{"formula": "InGa7P5As3", "sg": "Cm", "xc": "MACE-MPA-0 (machine-learned potential)", "remark": "without LO-TO splitting", "highest zone-center phonon [cm⁻¹]": 357}
{"formula": "AuZn", "sg": "Fd-3m", "xc": "DFT-PBEsol", "remark": "without LO-TO splitting", "highest zone-center phonon [cm⁻¹]": 146}